Simulation summary

1T-SiTe₂, gold incorporated on the silicon sublattice, 25% Au doping
functional: DFT-HSE06
near-Fermi-level density of states (DOS, window half-width ≈ 0.4 eV): 0.429 states/eV per atom

InAl₂As₃ [Cc], titanium incorporated on the aluminum sublattice (site 1 of 2), 1 out of 12
functional: DFT (LDA)
net spin magnetic moment per cell: 1 Bohr magnetons
maximum local spin moment: 0.909 Bohr magnetons